rev-vdW-DF2 run on 5-layer stack of WS2 in AbA CaC AbA BaB AbA stacking, site order: bottom to top, uppercase = anion (remark: not checked against measurements) finished: interlayer spacing between layers 1 and 2 from the bottom (nearest atomic planes) = 3.051 Å, interlayer spacing between layers 2 and 3 from the bottom (nearest atomic planes) = 3.050 Å, interlayer spacing between layers 3 and 4 from the bottom (nearest atomic planes) = 3.055 Å, interlayer spacing between layers 4 and 5 from the bottom (nearest atomic planes) = 3.056 Å
rev-vdW-DF2 run on 7-layer stack of BN in Ab Bc Ca Ab Bc Ca Ab stacking, site order: bottom to top, uppercase = anion (remark: not checked against measurements) finished: interlayer spacing between layers 1 and 2 from the bottom (nearest atomic planes) = 3.272 Å, interlayer spacing between layers 2 and 3 from the bottom (nearest atomic planes) = 3.261 Å, interlayer spacing between layers 3 and 4 from the bottom (nearest atomic planes) = 3.260 Å, interlayer spacing between layers 4 and 5 from the bottom (nearest atomic planes) = 3.260 Å, interlayer spacing between layers 5 and 6 from the bottom (nearest atomic planes) = 3.261 Å, interlayer spacing between layers 6 and 7 from the bottom (nearest atomic planes) = 3.272 Å
optB86b-vdW run on 5-layer stack of WSe2 in AbA BcB CbC BaB AbA stacking, site order: bottom to top, uppercase = anion (remark: not checked against measurements) finished: interlayer spacing between layers 1 and 2 from the bottom (nearest atomic planes) = 3.198 Å, interlayer spacing between layers 2 and 3 from the bottom (nearest atomic planes) = 3.188 Å, interlayer spacing between layers 3 and 4 from the bottom (nearest atomic planes) = 3.199 Å, interlayer spacing between layers 4 and 5 from the bottom (nearest atomic planes) = 3.187 Å
optB86b-vdW run on a 7-layer stack of MoS2 in AbA BcB CaC AbA BcB CaC AbA stacking, sites lettered from the bottom, anions in capitals (remark: not checked against measurements) finished: interlayer spacing between layers 1 and 2 from the bottom (nearest atomic planes) = 3.036 Å, interlayer spacing between layers 2 and 3 from the bottom (nearest atomic planes) = 3.035 Å, interlayer spacing between layers 3 and 4 from the bottom (nearest atomic planes) = 3.035 Å, interlayer spacing between layers 4 and 5 from the bottom (nearest atomic planes) = 3.035 Å, interlayer spacing between layers 5 and 6 from the bottom (nearest atomic planes) = 3.035 Å, interlayer spacing between layers 6 and 7 from the bottom (nearest atomic planes) = 3.036 Å
optB86b-vdW run on stack of MoS2, WS2 and WS2 (bottom to top) in AbA BcB CbC stacking, stacking listed bottom to top, anions in uppercase, layers strained to a common in-plane lattice constant (remark: not checked against measurements) finished: interlayer spacing between layers 1 and 2 from the bottom (nearest atomic planes) = 3.056 Å, interlayer spacing between layers 2 and 3 from the bottom (nearest atomic planes) = 3.076 Å
DFT-LDA run on a 4-layer stack of H-MoTe2 in AbA CaC AcA CaC stacking, sites lettered from the bottom, anions in capitals (remark: not checked against measurements) finished: interlayer spacing between layers 1 and 2 from the bottom (nearest atomic planes) = 3.339 Å, interlayer spacing between layers 2 and 3 from the bottom (nearest atomic planes) = 3.292 Å, interlayer spacing between layers 3 and 4 from the bottom (nearest atomic planes) = 3.284 Å
r2SCAN+rVV10 run on stack of MoSe2, WSe2 and WSe2 (bottom to top) in AbA BaB CbC stacking, stacking listed bottom to top, anions in uppercase, layers strained to a common in-plane lattice constant (remark: not checked against measurements) finished: interlayer spacing between layers 1 and 2 from the bottom (nearest atomic planes) = 3.262 Å, interlayer spacing between layers 2 and 3 from the bottom (nearest atomic planes) = 3.282 Å
optB86b-vdW run on 4-layer MoSe₂ with AbA BaB AcA CaC stacking, site order: bottom to top, uppercase = anion (remark: not checked against measurements) finished: interlayer spacing between layers 1 and 2 from the bottom (nearest atomic planes) = 3.173 Å, interlayer spacing between layers 2 and 3 from the bottom (nearest atomic planes) = 3.168 Å, interlayer spacing between layers 3 and 4 from the bottom (nearest atomic planes) = 3.172 Å
rev-vdW-DF2 run on 3-layer stack of GaSe in AbbA BaaB AbbA stacking, site order: bottom to top, uppercase = anion (remark: not checked against measurements) finished: interlayer spacing between layers 1 and 2 from the bottom (nearest atomic planes) = 3.240 Å, interlayer spacing between layers 2 and 3 from the bottom (nearest atomic planes) = 3.240 Å